Simulation summary

We ran r2SCAN+rVV10 on LaBr3(10-10) on TiO2(101) [P4_2/mnm] and found that its work of separation is 0.695 J/m², its shortest distance across is 2.44 Å and its interface dipole is 0.411 eV.
When CsF(100) on As2Se3(010) is calculated with r2SCAN+rVV10, the work of separation is 0.256 J/m², the shortest distance across is 3.15 Å and the interface dipole is -0.478 eV.
When F-43m InAs(110) on Fm-3m CaTe(100) is calculated with r2SCAN+rVV10, the work of separation is 0.315 J/m², the shortest distance across is 3.17 Å and the interface dipole is 0.621 eV.
When Fd-3m PrMg2(110) on P6/mmm ZrB2(10-11) is calculated with r2SCAN+rVV10, the work of separation is 2.75 J/m², the shortest distance across is 2.44 Å and the contact potential is -0.937 eV.
We ran r2SCAN+rVV10 on Au(111) on Bi(0001) and found that its work of separation is 1.11 J/m², its shortest distance across is 2.77 Å and its contact potential is 1.09 eV.
We ran r2SCAN+rVV10 on GaGeTe(0001) on Mg4Nb2O9(0001) and found that its work of separation is 0.394 J/m², its shortest distance across is 3.04 Å and its interface dipole is 0.303 eV.
We ran r2SCAN+rVV10 on Ag2ZnSnS4(001) on CuScO2(11-20) and found that its work of separation is 0.784 J/m², its shortest distance across is 2.32 Å and its interface dipole is 0.476 eV.
When I4/mmm In(101) on P42/mnm Ti2N(111) is calculated with r2SCAN+rVV10, the work of separation is 2.44 J/m², the shortest distance across is 2.65 Å and the contact potential is -0.375 eV.
We ran r2SCAN+rVV10 on Cmce Bi2TeO6(010) on F-43m ZnS(100) and found that its work of separation is 1.64 J/m², its shortest distance across is 2.00 Å and its interface dipole is -1.64 eV.
When Ni2In3(01-11) on AlTaO4(010) is calculated with r2SCAN+rVV10 (remark: this method failed a lab check: work of separation), the work of separation is 0.761 J/m².
When BaTiF6(11-20) on rhombohedral Ga2O3(0001) is calculated with r2SCAN+rVV10, the work of separation is 0.491 J/m², the shortest distance across is 1.99 Å and the interface dipole is -0.759 eV.
When R-3 ZnSnF6(01-12) on P42/mnm MgF2(100), fit 2 is calculated with r2SCAN+rVV10, the work of separation is 0.608 J/m², the shortest distance across is 1.90 Å and the interface dipole is 0.937 eV.
When HfSe2(0001) on BaZnOS(110), lattice match 3 is calculated with r2SCAN+rVV10, the work of separation is 0.426 J/m², the shortest distance across is 2.48 Å and the interface dipole is 0.137 eV.
When NdPt2(111) on La2SiO5(010) is calculated with r2SCAN+rVV10 (remark: this method failed a lab check: work of separation), the work of separation is 1.68 J/m².
When WP2(010) on PdCu3(100) is calculated with r2SCAN+rVV10, the work of separation is 2.56 J/m², the shortest distance across is 2.17 Å and the contact potential is 0.105 eV.
When Al(100) on SrHCl(001) is calculated with r2SCAN+rVV10 (remark: this method failed a lab check: work of separation), the work of separation is 0.246 J/m².
When Tl2BeF4(100) on WSe2(0001) is calculated with r2SCAN+rVV10, the work of separation is 0.182 J/m², the shortest distance across is 3.33 Å and the interface dipole is -0.0230 eV.
When Fm-3m LaN(100) on Pnma MoO3(100) is calculated with r2SCAN+rVV10, the work of separation is 1.14 J/m², the shortest distance across is 2.63 Å and the interface dipole is -3.57 eV.
When CdTe(110) on Nd2O2Se(01-11) is calculated with r2SCAN+rVV10, the work of separation is 0.356 J/m², the shortest distance across is 2.29 Å and the interface dipole is 0.851 eV.
We ran r2SCAN+rVV10 on rhombohedral CuAlO2(01-12) on AgI(100) and found that its work of separation is 0.358 J/m², its shortest distance across is 2.56 Å and its interface dipole is -0.647 eV.
When a Cu(111)/Mo2C(110) (ζ-Fe2N structure) stack is calculated with r2SCAN+rVV10, the work of separation is 3.31 J/m², the work of adhesion (at most twice the metal's surface energy) is 3.31 J/m², the contact angle is 38.4 degrees and the spacing is 1.76 Å. Experimentally, Cu on Mo2C has a work of adhesion of 2.5 J/m² (1373 K, liquid metal, nonreactive, contact angle).
We ran r2SCAN+rVV10 on Cu2SiSe3(010) on GaSb(110) and found that its work of separation is 0.518 J/m², its shortest distance across is 2.41 Å and its interface dipole is 0.441 eV.
When PbS(110) on NbRuSb(110), lattice match 3 is calculated with r2SCAN+rVV10, the work of separation is 2.04 J/m², the shortest distance across is 2.40 Å and the interface dipole is -0.338 eV.
We ran r2SCAN+rVV10 on P-3m1 MgBr2(0001) on P63/mmc InGaO3(0001) and found that its work of separation is 0.190 J/m², its shortest distance across is 3.26 Å and its interface dipole is -0.166 eV.